DFT results

Task: estimate the LAK on r2SCAN geometries result for an O atom (bonded to 1 Ga and 2 Zn; 3.70 Å from the defect) at an O vacancy holding one H (charge -1; as H on metal; the missing O was bonded to 1 In, 1 Ga and 1 Zn; nearest metals Zn at 1.7 Å, Ga at 1.7 Å, In at 2.3 Å, In at 2.8 Å and Zn at 3.2 Å) in non-crystalline In–Ga–Zn oxide with [In]:[Ga]:[Zn] = 2:1:3 (remark: such values missed their lab check; a learned potential made the glass; it may ionize in a larger cell; metals trap two of the electrons, and in HSE06 such forms are almost never as stable as charge +1).
Answer: quadrupole coupling C_Q of ¹⁷O 4.82 MHz